Calculated properties

- tetragonal Al8Mn4La (I4/mmm, no. 139), neutral interstitial Mn, 26-site supercell, all Δμ = 0 relative to the elemental phases: DFT (PBEsol) (remark: not the ground state; doubtful) ΔEf 1.76 eV
- La2AuGa7 (P-4m2), neutral Ga-on-La antisite, 30-atom cell, from the pure elements: HSE06 hybrid DFT (remark: doubtful: it includes the strain energy of another functional's geometry) ΔEf 3.72 eV
- monoclinic SnGe15 (Cm, no. 8), neutral interstitial Li, Sn-rich limit, 48-atom supercell: r2SCAN meta-GGA ΔEf 0.15 eV
- triclinic MnKCl3 (P-1, no. 2), neutral vacant Cl site (site 1 of 3), 30-site supercell, all Δμ = 0 relative to the elemental phases: DFT (PBEsol) ΔEf 3.61 eV